| compound | case | theory | remark | mean energy of segregation per solute atom from its most stable position in bulk NiAl (negative if exothermic) [eV] |
|---|---|---|---|---|
| CsCl-type NiAl Σ75 (3 -4 0)/(2 -11 10) asymmetric grain boundary (θ = 52.2°) with H solute atoms | lowest-energy configuration from the search, coverage 3.25 nm⁻² | DFT (PBEsol) | not checked against measurements | -0.59 |